Simulation summary

At the r2SCAN level, the (001) surface plane of Ba<sub>2</sub>Sr<sub>6</sub>Ca (C2/m) (11.9 Å film) shows a theoretical electronic band gap of 0.00 eV.
At the N12-SX level, P substituting for As in La2AsSb (R-3m) (1 in 7) (remark: doubtful: the average over energy may be far from the value at the Fermi level itself, and can even change the other way) shows a DOS within ~0.4 eV of E<sub>F</sub> of 0.104 states/eV per atom.
According to HSEsol, Ni<sub>2</sub>AuGa (Pmma) has a theoretical electronic band gap of 0.00 eV.
At the SevenNet-0 (machine-learned potential) level, a neutral Ru vacancy (next to 12 Ru) in Ru2Rh (P-3m1) (54-atom cell, Rh-rich) shows a formation enthalpy of 1.58 eV.
At the HSE06 level, NiAgCu4 (P-3m1) shows a DOS within ~0.2 eV of E<sub>F</sub> of 0.226 states/eV per atom, a spin polarisation near the Fermi level of -0.16 % and a largest local magnetic moment (spin contribution) of 1.096 μ_B.
At the r2SCAN level, a P atom occupying a Se lattice site (P<sub>Se</sub>) (site 2 of 2) in Sc<sub>4</sub>BiAsSe<sub>2</sub> (P2/m) (1 in 8) shows a length of lattice vector a of 6.841 angstrom, a cell parameter along the b axis of 3.940 angstrom, a unit-cell parameter c of 6.909 angstrom, a ⟨d<sub>NN</sub>⟩ (dopant site, 6-fold coordination) of 2.608 angstrom and an atomic volume change ΔΩ/Ω<sub>0</sub> of -0.552 %.
According to r2SCAN, H2MgHgO2F2 (Pm) has a bulk modulus B of 84 GPa.
At the r²SCAN+D3(BJ)-ATM level, the (100) surface plane of NbRh<sub>2</sub>Zn (I4/mmm) (6.1 Å film) shows a surface energy γ of 2.70 J/m².